Computed values

Compound  Case  Method  Remark  Initial-state C 1s binding-energy shift caused by the defect (one atom 3.1 Å from the defect's centre) [eV]  Initial-state C 1s binding-energy shift caused by the defect (mean over 3 atoms 3.2 Å from the defect's centre, the lower in value of 2 sorts there) [eV]  Initial-state C 1s binding-energy shift caused by the defect (mean over 2 atoms 3.2 Å from the defect's centre, the higher in value of 2 sorts there) [eV]  Initial-state Si 2p binding-energy shift caused by the defect (one atom 3.2 Å from the defect's centre) [eV]
SiO₂/4H-SiC(112̄0) interface  C vacancy (charge -2; 6.9 Å into the 4H-SiC from the interface; nearest its centre are Si at 1.2 Å, Si at 1.8 Å and Si at 1.9 Å) in a stack  PBEsol on HSE06 geometries  atoms' shifts narrowly missed their lab check; one small model of the interface  -0.92  -0.95  -0.87  -0.89